{"compound": "Ta₄IrRuAl₆ intermetallic", "space_group": "P-3m1, No. 164", "method": "BEEF-vdW", "remark": "doubtful: it includes the strain energy of another functional's geometry", "energy of mixing ΔE_mix (reference states: Ta₂RuAl₃ and Ta₂IrAl₃, both in space group P63/mmc) [meV atom⁻¹]": -0.190}